Within ωB97X-D3(BJ), the gas-phase reaction MoCp2 + Si(NH2)(OSiH3)3 → MoH(NHSi(OSiH3)3)Cp2 (second reactant: a molecular model of an amino group on oxide; surface modeled: silicon oxynitride) is found to have a Hirshfeld charge on the Mo in the first reactant of 0.36 e, a H-N distance (reacting bond in the second reactant) of 1.01 Å and a H-N Mayer bond order (reacting bond in the second reactant) of 0.93.
Within ωB97X-D3(BJ), the gas-phase reaction MoCp2 + B(OH)(OSiH3)2 → MoH(OB(OSiH3)2)Cp2 (second reactant: a molecular model of boron's hydroxyl; surface modeled: silica) is found to have a Hirshfeld charge on the Mo in the first reactant of 0.36 e, a H-O distance (reacting bond in the second reactant) of 0.96 Å and a H-O Mayer bond order (reacting bond in the second reactant) of 0.91.